formula & space group & system & theory & result \\
\hline
LaZrNi₂Ge₂ & P-3m1, trigonal & - & OFR2 & density of states N(E) averaged over approximately EF ± 0.2 eV 0.568 states/eV per atom \\
TiRhPtZn & I-4m2 & (100) surface, 10.0 Å film & DFT (PBEsol) & work function φ 4.65 eV \\
Cd₅ZnTe₆ & P31m, trigonal & - & DFT-LDA & computed minimum vertical band gap 0.576 eV \\
TiW₂NbSe₈ & P-6m2, hexagonal & neutral tungsten monovacancy, relative to the pure elements, supercell of 36 atoms & rVV10 & formation energy E_f 4.11 eV \\